First-principles data

compound & case & theory & remark & distance from Cl to the nearest host atom [Å] & coordination number of Cl \\
\hline
an extra Cl atom in amorphous Ta36Si14N50 & mean over cells, at the most stable site & r2SCAN meta-GGA & a most stable site has a host atom moved to another place, and a lower one may have been missed; a learned potential made the glass & 2.54 & 8.7 \\